Calculated properties

1. monoclinic HfO2, carbon-copper pair (C_O–Cu_i), charge 0, spin 1/2, on the O site with 4 Hf at a mean 2.20 Å, about C1 symmetry, nucleus: Cu with 1 C at 1.87 Å, 2 O at 1.91 to 1.98 Å and 3 Hf at 2.59 to 2.72 Å, part of the defect, 1.87 Å from the atom with the most spin: r2SCAN on HSE06 geometries (remark: transition-metal guests' couplings missed their lab check; the orbital term is left out, and may be large) anisotropic part (A∥ − A_iso)/2 of the ⁶³Cu hyperfine interaction -46.5 MHz